Simulation summary

crystal; space group; case; method; remark; result
Al4Cu2AgIr; P3m1, trigonal; neutral Al on the Ir site, 32-atom cell, from the pure elements; HSE; doubtful: it includes the strain energy of another functional's geometry; energy of formation 3.6 eV
Pd2LaO4; I41/a, tetragonal; -; PBEsol+DMFT; -; "largest long-lived d-shell local moment in the paramagnetic state 0.088 μB; instantaneous d-shell moment (maximum over sites) 1.042 μB"
CoNi2Cu; R-3m; (11-20) surface, 6.2 Å film; HSE; -; calculated VBM–CBM gap 0.0 eV
NpS; Fm-3m, cubic; neutral Np monovacancy, 32-atom cell; PBEsol+D3(BJ)-ATM; doubtful; net spin magnetic moment per cell 58.97 μB